LaRhGe [P6̄m2, no. 187] | r²SCAN | volumetric mass density 7.747 g/cm^3 | mean nearest-neighbor separation 2.732 Å | a-axis lattice constant 4.274 Å | lattice parameter c 4.260 Å | avg. NN distance at the Rh site (3 neighbors) 2.468 Å
cubic MgSiO₃ perovskite | HSE06 | volumetric mass density 3.924 g/cm^3 | mean nearest-neighbor separation 1.889 Å | a-axis lattice constant 3.489 Å | avg. NN distance at the Mg site (12 neighbors) 2.467 Å; vs measured: MgSiO3 (orthorhombic): density 3.198 g/cm³ (single crystal, 298 K, X-ray density)
CaMgS₂ [P4/mmm, no. 123] | r²SCAN | volumetric mass density 2.590 g/cm^3 | mean nearest-neighbor separation 2.741 Å | a-axis lattice constant 3.877 Å | lattice parameter c 5.482 Å | minimum nearest-neighbour distance for Mg 2.741 Å
Sc₂GaCu₃O₆ [C2/m, no. 12] | r²SCAN | volumetric mass density 5.055 g/cm^3 | mean nearest-neighbor separation 1.898 Å | a-axis lattice constant 5.446 Å | unit cell dimension b 9.434 Å | lattice parameter c 5.993 Å | cell angle beta (conventional cell) 107.8 deg
Hg2Zn3Se4Te [R3m] | r²SCAN | volumetric mass density 6.552 g/cm^3 | mean nearest-neighbor separation 2.524 Å | a-axis lattice constant 4.185 Å | lattice parameter c 52.17 Å | avg. NN distance at the Hg site (4 neighbors) 2.708 Å
Cd₂Hg₂ZnS₅ [Imm2, no. 44] | r²SCAN | volumetric mass density 5.805 g/cm^3 | mean nearest-neighbor separation 2.493 Å | a-axis lattice constant 4.078 Å | unit cell dimension b 4.081 Å | lattice parameter c 29.28 Å | avg. NN distance at the S site (4 neighbors) 2.513 Å
Bi₃SbS₄O₄ [Amm2, no. 38] | r²SCAN | volumetric mass density 7.009 g/cm^3 | mean nearest-neighbor separation 2.196 Å | a-axis lattice constant 5.515 Å | unit cell dimension b 5.516 Å | lattice parameter c 14.66 Å | average distance from Bi to its 4 nearest neighbors 2.364 Å
LaTiGaGe₂ [I4̄m2, no. 119] | r²SCAN | volumetric mass density 6.566 g/cm^3 | mean nearest-neighbor separation 2.740 Å | a-axis lattice constant 4.076 Å | lattice parameter c 12.23 Å | avg. NN distance at the Ga site (8 neighbors) 2.753 Å
CsCl [P63/mmc] | HSE06 | volumetric mass density 3.209 g/cm^3 | mean nearest-neighbor separation 3.523 Å | a-axis lattice constant 4.852 Å | lattice parameter c 8.547 Å | avg. NN distance at the Cl site (6 neighbors) 3.523 Å; vs measured: CsCl (Pm-3m): density 3.988 g/cm³ (single crystal, 298 K)
HfTaWMo [Pmmm] | r²SCAN | volumetric mass density 15.26 g/cm^3 | mean nearest-neighbor separation 2.808 Å | a-axis lattice constant 3.258 Å | unit cell dimension b 4.573 Å | lattice parameter c 4.669 Å | avg. NN distance at the Hf site (8 neighbors) 2.827 Å
Ce₂O₂Se [P3̄m1, no. 164] | PBEsol | volumetric mass density 7.005 g/cm^3 | mean nearest-neighbor separation 2.471 Å | a-axis lattice constant 3.934 Å | lattice parameter c 6.920 Å | avg. NN distance at the Se site (6 neighbors) 3.025 Å
TiPdPt [P6₃/mmc, no. 194] | r²SCAN | volumetric mass density 12.58 g/cm^3 | mean nearest-neighbor separation 2.609 Å | a-axis lattice constant 4.445 Å | lattice parameter c 5.390 Å | avg. NN distance at the Pd site (14 neighbors) 2.869 Å
CdPt2Si2 [C2/m] | r²SCAN | volumetric mass density 10.96 g/cm^3 | mean nearest-neighbor separation 2.516 Å | a-axis lattice constant 5.545 Å | unit cell dimension b 6.849 Å | lattice parameter c 4.820 Å | cell angle beta (conventional cell) 112.3 deg
ZrS2 [P63mc] | r²SCAN+rVV10 | volumetric mass density 3.718 g/cm^3 | mean nearest-neighbor separation 2.565 Å | a-axis lattice constant 3.677 Å | lattice parameter c 11.85 Å | avg. NN distance at the Zr site (6 neighbors) 2.566 Å; vs measured: ZrS2 (hexagonal, P-3m1): density 3.82 g/cm³ (298 K)
Pb₂Cd₂SeSTe₂ [Pm, no. 6] | HSE06 | volumetric mass density 7.423 g/cm^3 | mean nearest-neighbor separation 2.882 Å | a-axis lattice constant 7.403 Å | unit cell dimension b 4.287 Å | lattice parameter c 7.487 Å | cell angle beta (conventional cell) 108.8 deg
Ti₂S₄Br₃Cl [P1, no. 1] | r²SCAN+D3(BJ) | volumetric mass density 3.540 g/cm^3 | mean nearest-neighbor separation 2.315 Å | a-axis lattice constant 6.490 Å | unit cell dimension b 6.532 Å | lattice parameter c 6.948 Å | avg. NN distance at the Ti site (8 neighbors) 2.553 Å
Li₂GaBTe₄ [I4̄, no. 82] | r²SCAN | volumetric mass density 4.674 g/cm^3 | mean nearest-neighbor separation 2.454 Å | a-axis lattice constant 6.281 Å | lattice parameter c 10.89 Å | d_avg (Te site to first-shell neighbours) 2.289 Å
PrAuPb [P6₃mc, no. 186] | PBEsol | volumetric mass density 11.94 g/cm^3 | mean nearest-neighbor separation 2.942 Å | a-axis lattice constant 4.796 Å | lattice parameter c 7.607 Å | avg. NN distance at the Pb site (3 neighbors) 2.862 Å
Ca₂SrZr₂O₇ [I4/mmm, no. 139] | r²SCAN | volumetric mass density 4.465 g/cm^3 | mean nearest-neighbor separation 2.149 Å | a-axis lattice constant 4.124 Å | avg. NN distance at the Zr site (6 neighbors) 2.067 Å
RuPtGaGe [F4̄3m, no. 216] | r²SCAN | volumetric mass density 12.68 g/cm^3 | mean nearest-neighbor separation 2.652 Å | a-axis lattice constant 6.124 Å | avg. NN distance at the Pt site (8 neighbors) 2.652 Å
BaIn4Ge2Si [P4/mmm] | PBEsol | volumetric mass density 6.212 g/cm^3 | mean nearest-neighbor separation 2.903 Å | a-axis lattice constant 4.897 Å | lattice parameter c 8.582 Å | avg. NN distance at the In site (4 neighbors) 2.870 Å
MgAl₄As₄Se [R3m, no. 160] | r²SCAN | volumetric mass density 3.611 g/cm^3 | mean nearest-neighbor separation 2.463 Å | a-axis lattice constant 4.035 Å | lattice parameter c 49.98 Å | avg. NN distance at the Mg site (4 neighbors) 2.564 Å
Ti₂WPd [P4/mmm, no. 123] | r²SCAN | volumetric mass density 10.21 g/cm^3 | mean nearest-neighbor separation 2.716 Å | a-axis lattice constant 3.167 Å | lattice parameter c 6.263 Å | avg. NN distance at the W site (8 neighbors) 2.700 Å
ZnY2O4 [Fd-3m] | r²SCAN | volumetric mass density 5.133 g/cm^3 | mean nearest-neighbor separation 2.141 Å | a-axis lattice constant 9.264 Å | avg. NN distance at the Zn site (4 neighbors) 2.089 Å